DFT results

otherwise H-covered Si(001)-2×1, reaction SiHCl3(g) → SiCl3* + H* (dissociative adsorption) at neighbouring atoms of two dimers in one row (bare Si and bare Si), 2.36 nm² cell / rev-vdW-DF2//r2SCAN+rVV10 (remark: r2SCAN+rVV10 missed its lab check on barriers) / ΔE‡ (from the adsorbed state) -0.03 eV / transition-state energy relative to the separated reactants -0.43 eV / activation energy for the back reaction 2.22 eV / overall reaction barrier, maximum energy rise from any state to a subsequent state 0.00 eV
amorphous SiO2 surface with an OH density of 4.1 nm⁻², reaction O-H* + O-AlEt2* → (O)2AlEt* + C2H6 (later ligand exchange; following O-H* + AlEt3 → O-AlEt2* + C2H6; the grafted Al is bonded to one O and one OH of the surface), 1.45 nm² supercell / ωB97M-V//r2SCAN+rVV10 with a CCSD(T) cluster correction (remark: r2SCAN+rVV10 missed its lab check on barriers; a higher saddle may lie on the way; one patch of a glass that a learned potential made) / ΔE‡ 0.62 eV / reverse reaction barrier relative to the adsorbed product state 1.82 eV
otherwise clean Si(001)-2×1, with its top three layers of Ge, reaction Cl* + H* → HCl(g) (recombinative desorption) at neighbouring atoms of two dimers in one row (Ge-Cl and Ge-H), 2.36 nm² supercell / RPBE//r2SCAN+rVV10 (remark: r2SCAN+rVV10 missed its lab check on barriers; a state with two lone dangling bonds may have a lower, spin-polarized form) / ΔE‡ 1.06 eV / energetic span of the reaction path, desorption included (largest rise from any state to a later one) 1.06 eV
β-Si3N4(0001) bearing 6.0 NH2 groups and 6.0 NH groups per nm², reaction N-Hf(C5H5)(NMe2)2* + NH3 → N-Hf(C5H5)(NH2)(NMe2)* + HNMe2 (co-reactant's ligand exchange; following N-H* + HfCp(NMe2)3 → N-Hf(C5H5)(NMe2)2* + HNMe2; the grafted Hf is bonded to one NH of the surface), 1.50 nm² supercell / rev-vdW-DF2//r2SCAN+rVV10 (remark: r2SCAN+rVV10 missed its lab check on barriers) / ΔE‡ (from the adsorbed state) 0.76 eV / transition-state energy relative to the separated reactants 0.45 eV / reverse reaction barrier relative to the adsorbed product state 0.31 eV / energetic span of the reaction path, desorption included (largest rise from any state to a later one) 0.76 eV